PET-OMat-S (machine-learned potential) run on CuSiP2 (space group #122) finished: elastic modulus C44 = 23.04 GPa
GFN1-xTB (tight binding) run on Sn6O (space group #162) finished: elastic modulus C44 = 28.82 GPa
GGA-PBEsol run on Ga5AlAs5Bi (space group #156) (remark: doubtful) finished: elastic modulus C44 = 27.73 GPa, Voigt-Reuss-Hill Poisson ratio ν_VRH = 0.328, vL (polycrystal) = 4.161 km s⁻¹, aggregate shear-wave velocity VS = 2.105 km s⁻¹, Debye temperature derived from elastic moduli = 243.3 K
MACE-MPA-0 (machine-learned potential) run on NiCo4Mn5 (space group #123) finished: elastic modulus C44 = 135.7 GPa, Voigt-Reuss-Hill Poisson ratio ν_VRH = 0.266, vL (polycrystal) = 6.179 km s⁻¹, aggregate shear-wave velocity VS = 3.491 km s⁻¹, Debye temperature derived from elastic moduli = 504.3 K
PET-MAD-S 1.6 (machine-learned potential) run on ordered Cs0.5Rb0.5Cl (space group #123) finished: elastic modulus C44 = 5.75 GPa
PET-MAD-S 1.6 (machine-learned potential) run on Al2AsBi (space group #156), lattice parameters set to Al2AsSb values finished: elastic modulus C44 = 24.56 GPa, Voigt-Reuss-Hill Poisson ratio ν_VRH = 0.304, vL (polycrystal) = 4.403 km s⁻¹, aggregate shear-wave velocity VS = 2.338 km s⁻¹, Debye temperature derived from elastic moduli = 262.0 K
MACE-MPA-0 (machine-learned potential) run on PNbS4 (space group #82) finished: elastic modulus C44 = 6.36 GPa, Voigt-Reuss-Hill Poisson ratio ν_VRH = 0.297, vL (polycrystal) = 2.142 km s⁻¹, aggregate shear-wave velocity VS = 1.151 km s⁻¹, Debye temperature derived from elastic moduli = 128.0 K
GGA-PBE run on SnPb4Se5 (space group #139) finished: elastic modulus C44 = 18.34 GPa, Voigt-Reuss-Hill Poisson ratio ν_VRH = 0.247, vL (polycrystal) = 3.386 km s⁻¹, aggregate shear-wave velocity VS = 1.962 km s⁻¹, Debye temperature derived from elastic moduli = 208.7 K
PET-OMAD-S (machine-learned potential) run on Mo2WN3 (space group #164) finished: elastic modulus C44 = 291.9 GPa
Stillinger-Weber (force field) run on Cd2HgSeTe2 (space group I-4m2) finished: elastic modulus C44 = 24.01 GPa, Voigt-Reuss-Hill Poisson ratio ν_VRH = 0.305, vL (polycrystal) = 3.320 km s⁻¹, aggregate shear-wave velocity VS = 1.757 km s⁻¹, Debye temperature derived from elastic moduli = 184.8 K
PET-OMAD-S (machine-learned potential) run on Ga2ZnSe4 (space group #82), lattice parameters set to ZnIn2Se4 values finished: elastic modulus C44 = 25.72 GPa, Voigt-Reuss-Hill Poisson ratio ν_VRH = 0.157, vL (polycrystal) = 3.320 km s⁻¹, aggregate shear-wave velocity VS = 2.117 km s⁻¹, Debye temperature derived from elastic moduli = 232.5 K
MACE-MPA-0 (machine-learned potential) run on Al4HfNbC5 (space group R3m) finished: elastic modulus C44 = 102.7 GPa
optB88-vdW run on In3PAs2 (space group #119) (remark: doubtful) finished: elastic modulus C44 = 30.70 GPa, Voigt-Reuss-Hill Poisson ratio ν_VRH = 0.304, Vickers hardness (empirical model) = 3.478 GPa, vL (polycrystal) = 4.037 km s⁻¹, aggregate shear-wave velocity VS = 2.140 km s⁻¹, Debye temperature derived from elastic moduli = 232.0 K
PET-OMAD-S (machine-learned potential) run on GaTi2Si (space group #194) finished: elastic modulus C44 = 88.76 GPa
MACE-MPA-0 (machine-learned potential) run on Al3FePt4 (space group #156) finished: elastic modulus C44 = 54.01 GPa
DFT-LDA run on Cd2SeTe (space group R3m) finished: elastic modulus C44 = 13.28 GPa, Voigt-Reuss-Hill Poisson ratio ν_VRH = 0.360, vL (polycrystal) = 3.454 km s⁻¹, aggregate shear-wave velocity VS = 1.617 km s⁻¹, Debye temperature derived from elastic moduli = 173.4 K
PET-OMAD-S (machine-learned potential) run on GaIr2As (space group #187) finished: elastic modulus C44 = 97.23 GPa, Voigt-Reuss-Hill Poisson ratio ν_VRH = 0.386
GGA-PBEsol run on rock salt VC (space group #225) finished: elastic modulus C44 = 194.8 GPa, Voigt-Reuss-Hill Poisson ratio ν_VRH = 0.222, vL (polycrystal) = 10.30 km s⁻¹, aggregate shear-wave velocity VS = 6.152 km s⁻¹, Debye temperature derived from elastic moduli = 983.1 K [observed: Poisson's ratio = 0.22 (298 K)]
MEAM (force field) run on Ni3CoFe4 (space group #99) finished: elastic modulus C44 = 82.33 GPa, Voigt-Reuss-Hill Poisson ratio ν_VRH = 0.353, vL (polycrystal) = 5.593 km s⁻¹, aggregate shear-wave velocity VS = 2.664 km s⁻¹, Debye temperature derived from elastic moduli = 395.8 K
GGA-PBEsol run on AlLi2Ti (space group #225) finished: elastic modulus C44 = 76.65 GPa, free-carrier plasma energy averaged over all directions = 3.470 eV, direction-averaged ρλ = 14.46 10⁻¹⁶ Ω m², Voigt-Reuss-Hill Poisson ratio ν_VRH = 0.185, vL (polycrystal) = 7.073 km s⁻¹, aggregate shear-wave velocity VS = 4.396 km s⁻¹
MACE-MPA-0 (machine-learned potential) run on Al2Ti4HfN7 (space group #160) finished: elastic modulus C44 = 138.8 GPa
GGA-PBE run on L12 In3Sc finished: elastic modulus C44 = 20.72 GPa, Voigt-Reuss-Hill Poisson ratio ν_VRH = 0.331, vL (polycrystal) = 3.508 km s⁻¹, aggregate shear-wave velocity VS = 1.762 km s⁻¹, Debye temperature derived from elastic moduli = 205.8 K
DFT-LDA run on GaInSb2 (space group P3m1) (remark: doubtful) finished: elastic modulus C44 = 19.74 GPa, Voigt-Reuss-Hill Poisson ratio ν_VRH = 0.325, Vickers hardness (empirical model) = 2.987 GPa, vL (polycrystal) = 3.623 km s⁻¹, aggregate shear-wave velocity VS = 1.846 km s⁻¹, Debye temperature derived from elastic moduli = 196.9 K
PET-MAD-S 1.6 (machine-learned potential) run on GaInNAs (space group #156) finished: elastic modulus C44 = 22.26 GPa, Voigt-Reuss-Hill Poisson ratio ν_VRH = 0.373, vL (polycrystal) = 4.196 km s⁻¹, aggregate shear-wave velocity VS = 1.890 km s⁻¹, Debye temperature derived from elastic moduli = 238.2 K